the gas-phase dissociative electron attachment e⁻ + Mo(vinyl)F5 → MoF5 + C2H3⁻ by r²SCAN-D4//ωB97X-D3(BJ) (remark: not checked against measurements) => minimum energy thermochemically required for the reaction at 0 K 1.12 eV
threefold-coordinated As with a dangling bond, bonded to one As, one Ga and one In, near the interface of Al2O3 on the As-terminated In0.5Ga0.5As(001) surface, 1.4 Å into the In0.5Ga0.5As from interface 2, the lower As-terminated (001) face of In0.5Ga0.5As against Al2O3, total charge +1, reaction: As-H + H on an anion → bare As + H2 by r²SCAN (remark: one path at one site in one model; the bonds that change differ from those named; not checked against measurements) => energy of the initial configuration referenced to the lone neutral dangling bond, a free H2 molecule and a hole at the In0.5Ga0.5As VBM 0.18 eV, E(TS) − E(neutral DB) − E(H2, gas) − E(hole at In0.5Ga0.5As VBM) 1.05 eV
fluorine-passivated wurtzite ZnO(10-10) with 11.9 fluorine atoms per nm², ligand transfer F* + SiCl2(CH3)2 → Cl* + SiFCl(CH3)2, which hands Cl to a top Zn atom (originally bonded to 4 F and 1 O), simulation cell with a 1.34 nm² cross-section parallel to the surface by ωB97M-V//r²SCAN+rVV10 (remark: r2SCAN+rVV10 missed its lab check on barriers; a higher saddle may lie on the way; the surface is metastable, as it has a lower form) => ΔE‡ relative to the adsorbed state 0.61 eV, transition state energy with respect to the separated reactants -0.06 eV, reverse activation barrier relative to the adsorbed products 1.39 eV, maximum energy climb along the path through desorption, from any state to a later one 0.61 eV
methylated a-SiO2 (SiOCH model) with 2.8 Si-CH3 and 1.4 OH per nm², tricarbonyl(trimethylenemethane)ruthenium adsorbed on a full inhibitor layer of methanesulfonic acid (bound by MeSO3H + OH* → CH3SO3* + H2O; 0.7 per nm²), 1.45 nm² slab cell, gas phase at 10 Pa by transition-state theory on rev-vdW-DF2//r²SCAN+rVV10 (remark: not checked against measurements; one patch of a glass that a learned potential made; the slab may have a lower form; with estimated vibrations) => log10 of the equilibrium site occupancy (fraction of sites) by the intact molecule at 250 °C, neglecting reactions -10.5